Calculated properties

Mo2 adsorbed on the fluorinated α-Al$_2$O$_3$(0001) surface with 15.3 bridging F atoms per nm², lowest form found, unreacted with the surface
functional: HSE06+D3(BJ)//r2SCAN+rVV10
remark: the same calculation in r2SCAN+rVV10 missed its lab check
energy gain per atom on clustering of isolated adatoms (positive if clustering is favorable): 1.14 eV
detachment energy of one atom to an isolated adatom: 2.29 eV
per-atom atomisation energy of the adsorbed cluster into gas-phase atoms, leaving the clean slab: 1.46 eV

amorphous In-Ga-Zn-O (In:Ga:Zn = 1:4:1), metal with a share of the trapped electrons at an O vacancy holding one H (charge -1; with two electrons trapped on metals)
functional: r2SCAN ΔSCF
remark: not checked against measurements; a learned potential made the glass; some sites include a lasting rearrangement of the glass; most sites are probably less stable than at charge +1
1σ scatter in ΔE$_B$(In 3d) over 4 sites where the atom is In: 0.37 eV

HfO$_2$ on (001) Si with a nitrided SiO$_2$ IL, Si atom (bonded to 3 Si at 2.38 to 2.40 Å; 0.0 Å from the defect's centre; 0.2 Å into the Si from the Si/SiO2 interface at the channel's lower face) at a Si dangling bond (backed by three Si) (charge -1; 0.2 Å into the Si from the Si/SiO2 interface at the channel's lower face) in a stack
functional: HSE06 ΔSCF
remark: atoms' shifts narrowly missed their lab check; one small model of the interface; the frozen core made Si's shifts 12% too large in test molecules
Si 2p chemical shift relative to the same atom in the absence of the defect: -1.50 eV

aqueous cleavage of the Si-O bond of Si(OH)3-OSiH3 (a cluster model of SiO2) by water (helped by acetic acid), 3 further explicit waters, etchant at 1 mol/L, associative path
functional: PBE0-D3(BJ)/SMD//B3LYP-D4
remark: this method missed its lab check; in ωB97M-V/SMD it lies below a neighboring minimum, so is no barrier from that side
ΔG(TS3, H transfer) vs. separated reactants at 25 °C: 70.6 kJ/mol

amorphous In-Ga-Zn-O (In:Ga:Zn = 3:1:1), O atom (neighbours Ga at 1.92 Å (which has 4 O), Zn at 1.99 Å (4 O), In at 2.15 Å (5 O), In at 2.48 Å (6 O); 2.55 Å from the defect) at an O vacancy (charge 0; the missing O was bonded to 2 In, 1 Ga and 1 Zn; nearest metals In at 1.4 Å, Ga at 1.7 Å, Zn at 2.5 Å, In at 2.5 Å and In at 3.7 Å)
functional: r2SCAN
remark: not checked against measurements; a learned potential made the glass; with the core hole its sign may differ
initial-state ΔBE(O 1s) vs. the O mean in the defect-free film: 0.33 eV
defect-induced initial-state shift in the O 1s binding energy of the same atom: 0.56 eV

silicon, complex formed by substitutional Pt and substitutional As, charge 0, spin 1/2, about Cs symmetry
functional: HSE06
spin population summed over all As atoms: 0.01 electrons
spin population summed over all Pt atoms: 0.24 electrons
spin population summed over all Si atoms: 0.74 electrons

free-standing (0001) film of 10 cation layers cut from layered hexagonal (P63/mmc) GaN, indexed on a 3.3 × 3.3 × 4.7 Å cell, bare
functional: PBEsol on r2SCAN+rVV10 geometries
remark: not checked against measurements
surface formation energy (mean of both faces): 0.40 J/m^2
energy referenced to the bulk hexagonal wurtzite (P63mc) crystal: 518.1 meV per cation
energy of the crystal that it was cut from relative to the bulk wurtzite (P63mc) phase: 470.8 meV per cation
abs. face-to-face vacuum-level offset: 0.00 eV

zinc-blende GaAs (F-43m), interstitial As, charge 0, spin 1/2, about Cs symmetry, nucleus: As with 3 Ga at 2.35 to 2.73 Å and 1 As at 2.38 Å, part of the defect and with the most spin
functional: HSE06
remark: the isotropic part lacks core polarization; in a test radical the isotropic part was over 25% off the all-electron value
⁷⁵As principal hyperfine coupling constant of smallest magnitude: -180 MHz
principal HFCC A(⁷⁵As), intermediate in magnitude: -183 MHz
⁷⁵As principal hyperfine coupling constant of largest magnitude: 247 MHz

clean Co(0001) surface, Cl atom (in Cl4Mo; bonded to Mo, and to Co of the surface; one of 2 alike) of reacted MoCl5 (split into Cl4Mo (on Co) and Cl (on Co)), coverage 1.19 per nm²
functional: r2SCAN on r2SCAN+rVV10 geometries
remark: other products may be lower
ground-state q$_{Bader}$(Cl): -0.56 e
final-state partial charge on Cl from Bader analysis, including the charge of the core hole: -0.03 e
extra electrons in the adsorbate's Bader volumes with the core hole relative to the ground state (overestimate of charge transfer): 0.73

indium gallium zinc oxide (R3m, no. 160), Ti at an interstitial site, in the growth that favours it most, with chemical potentials relative to the elements of -3.92 eV for Ti
functional: r2SCAN with HSE06 band edges
remark: a lower state may be missing; an unsure finite-size correction; the guest may have taken a host atom's site; not checked against measurements
E$_{form}$ (E$_F$ at midgap): -1.03 eV

cubic rocksalt (B1) AlN with 4.17% dysprosium substitution on the cation sublattice, stress-free, one quasi-random Al46Dy2N48 cell
functional: r2SCAN
remark: the same calculation in r2SCAN+rVV10 missed its lab check
total energy relative to the wurtzite structure: 384.3 meV per formula unit

aluminum (Fm-3m, no. 225), Bi substituting for Al at an intrinsic stacking fault (ISF) on (111)
functional: r2SCAN (VASP)
Bader charge of Bi at the site nearest the fault plane: -1.1 e
minimum Bi–Al separation for the site nearest the fault plane: 2.938 Å
off-center displacement of Bi at the site closest to the fault plane: 0.02 Å
QTAIM charge of Bi at a site remote from the fault: -1.1 e
distance from Bi to its nearest Al neighbor in the bulk-like region far from the fault: 2.937 Å
off-center displacement of Bi far from the fault: 0.00 Å